[ωB97X-D3(BJ)] product complex of the gas-phase protolysis Rh(C2H4)2Cp + CH3SH → Rh(C2H4)2(CH3S) + CpH, 2S+1 = 1: H-C internuclear distance for the bond formed in going from reactants to products = 1.10 Å, Mayer bond index of the H-C bond that the reaction creates = 0.95
[ωB97X-D3(BJ)] the transition state of the gas-phase protolysis Sn(CH3O)3(CH3) + CH3OH → Sn(CH3O)4 + CH4, singlet path: length of the forming H–C bond = 1.41 Å, H–C Mayer bond order (forming bond) = 0.46
[ωB97X-D3(BJ)] proton-transfer transition state of the gas-phase ligand exchange Ti(CH3)Cl3 + (CH3)3CNH2 → Ti((CH3)3CNH)Cl3 + CH4, singlet pathway: length of the forming H–C bond = 1.42 Å, H–C Mayer bond order (forming bond) = 0.44
[ωB97X-D3(BJ)] transition state of the gas-phase protolysis Al(CH3CH(CH3)O)(CH3)2 + CH3C(O)OH → Al(CH3CH(CH3)O)(CH3C(O)O)(CH3) + CH4, singlet pathway: length of the forming H–C bond = 1.47 Å, H–C Mayer bond order (forming bond) = 0.41
[ωB97X-D3(BJ)] the reactant complex of the gas-phase protolysis Al(C2H5)(OH)2 + H2O → Al(OH)3 + C2H6, singlet: H-C internuclear distance for the bond formed in going from reactants to products = 3.83 Å, Mayer bond index of the H-C bond that the reaction creates = 0.00
[ωB97X-D3(BJ)] first-order saddle point on the gas-phase protolysis pathway from Pt(CH3)2(CO)2 + HBr to Pt(CH3)Br(CO)2 + CH4, singlet pathway: length of the forming H–C bond = 1.38 Å, H–C Mayer bond order (forming bond) = 0.36
[ωB97X-D3(BJ)] the reactant complex of the gas-phase protolysis AlH(CH3)(OH) + H2O → AlH(OH)2 + CH4, singlet: H-C internuclear distance for the bond formed in going from reactants to products = 3.68 Å, Mayer bond index of the H-C bond that the reaction creates = 0.00
[ωB97X-D3(BJ)] the transition state of the gas-phase protolysis Ga(C2H5)3 + PH3 → Ga(C2H5)2(PH2) + C2H6, singlet path: length of the forming H–C bond = 1.56 Å, H–C Mayer bond order (forming bond) = 0.27